Computed values

r2SCAN+rVV10 with HSE06 band edges gives Os(0001) on La2SiO5(−101) (X1 oxyorthosilicate structure) a barrier height Φ$_{Bn}$ of 3.24 eV. DFT-r2SCAN predicts that trigonal Ra$_2$CaO$_3$ (radium calcium oxide) [P$\bar{3}$m1, no. 164] has an E$_f$ of -2.6 eV/atom. r2SCAN+rVV10 gives Al(100) (Fm$\bar{3}$m) grown on PdAs$_2$(100) (Pa$\bar{3}$) an interfacial work of separation of 1.79 J/m2, a closest atomic contact across the interface of 2.38 angstrom and a work function difference (Al minus PdAs$_2$) of -0.712 eV. r2SCAN+rVV10 gives Sb$_2$TeSe$_2$(0001) (R3m) grown on Ge(111) (Fd$\bar{3}$m) a closest atomic contact across the interface of 3.30 angstrom.